- Mg$_{3}$ZnO$_{4}$ (Pm-3m, no. 221), (001) plane strained biaxially by +2%, remaining dimensions unchanged: r2SCAN E$_{strain}$ 8.644 meV/atom, average in-plane stress (tensile positive) 7.263 GPa
- InAl$_{3}$N$_{2}$As$_{2}$ (P3m1, no. 156): r²SCAN+SOC atomic volume 17.4 Å³/atom